With DFT (r2SCAN), we obtain for IrCoFe2 [P4/mmm] a net magnetic moment μ of 2.29 μB per atom.
Calculations on LuBa2SbO6 [Fm-3m] with hybrid DFT (HSE06) yield a net magnetic moment μ of 0.00 μB per atom.
Calculations on alpha-AgSbS2 [C2/c] with r2SCAN+D4 yield a net magnetic moment μ of 0.00 μB per atom.
With r2SCAN+U, we obtain for Cr2O3F [Pmn2_1] (remark: the magnetic order is undecided) a net magnetic moment μ of 0.83 μB per atom.
Calculations on antifluorite dimagnesium plumbide with r2SCAN+rVV10 yield a net magnetic moment μ of 0.00 μB per atom.
With DFT (r2SCAN), we obtain for Mn3BaO4 [Fm-3m] a net magnetic moment μ of 1.13 μB per atom.
With r2SCAN+rVV10, we obtain for Hf5Ge3B [P6_3/mcm] a net magnetic moment μ of 0.00 μB per atom.
Calculations on TiZrSrBaN4 [P4mm] with DFT (r2SCAN) yield a net magnetic moment μ of 0.00 μB per atom.
With DFT-PBE, we obtain for Ir4Ce2Si3P [P4mm] a net magnetic moment μ of 0.09 μB per atom.
With r2SCAN+rVV10, we obtain for Li3Ni2Mn3O8 [R-3m] a net magnetic moment μ of 0.75 μB per atom.
Calculations on Mn2ScO6H [Cm] with DFT (r2SCAN) yield a net magnetic moment μ of 0.00 μB per atom.
With DFT (r2SCAN), we obtain for AuLi2SCl [Pnma] a net magnetic moment μ of 0.00 μB per atom.
Calculations on Au3K4F13 [P4/m] with DFT (r2SCAN) yield a net magnetic moment μ of 0.00 μB per atom.
With DFT (r2SCAN), we obtain for Al4Cs5F17 [P4/mmm] a net magnetic moment μ of 0.00 μB per atom.
With DFT (r2SCAN), we obtain for HgSb [Pbca] a net magnetic moment μ of 0.00 μB per atom.
With DFT-PBE, we obtain for Pd8RhAs [C2/m] a net magnetic moment μ of 0.00 μB per atom.
Calculations on double perovskite MgBa2TeO6 with r2SCAN+D3 yield a net magnetic moment μ of 0.00 μB per atom.
Calculations on perovskite GaErO3 with DFT-PBE (remark: 4f moments left out) yield a net magnetic moment μ of 0.00 μB per atom.
With DFT (r2SCAN), we obtain for NaPt4Si3 [P4/mmm] a net magnetic moment μ of 0.00 μB per atom.
Calculations on Cu3Cs3Se4 [Immm] with DFT (r2SCAN) yield a net magnetic moment μ of 0.04 μB per atom.
Calculations on lithium tetrafluoroaurate (LiAuF4) [I4/mcm] with r2SCAN+rVV10 yield a net magnetic moment μ of 0.00 μB per atom.
Calculations on ScNi2SbO6 [R3] with r2SCAN+U yield a net magnetic moment μ of 0.00 μB per atom.
Calculations on Fe2SrNaO6 [P4/mmm] with r2SCAN+U yield a net magnetic moment μ of 0.82 μB per atom.
With DFT (r2SCAN), we obtain for Zn4Pt2Nd [P4_2/mnm] (remark: 4f moments left out) a net magnetic moment μ of 0.00 μB per atom.
Calculations on calcium magnesium silicide (CaMgSi) [Pnma] with DFT (r2SCAN) yield a net magnetic moment μ of 0.00 μB per atom.
Calculations on CeBa2O4 [Pbam] with DFT (r2SCAN) yield a net magnetic moment μ of 0.00 μB per atom.
Calculations on diarsenic pentoxide (As2O5) [I2_13] with hybrid DFT (HSE06) yield a net magnetic moment μ of 0.00 μB per atom.
Calculations on thallium(I) hexafluoroantimonate (TlSbF6) [R-3m] with DFT (r2SCAN) yield a net magnetic moment μ of 0.00 μB per atom.
Calculations on Li2BaGeS4 [I-42m] with r2SCAN+rVV10 yield a net magnetic moment μ of 0.00 μB per atom.
With r2SCAN+rVV10, we obtain for CdHgAsI [P2/m] a net magnetic moment μ of 0.00 μB per atom.
With DFT-PBE, we obtain for KEu2TaO5 [Immm] a net magnetic moment μ of 0.00 μB per atom.
Calculations on BaSi7P10 [P1] with DFT (r2SCAN) yield a net magnetic moment μ of 0.00 μB per atom.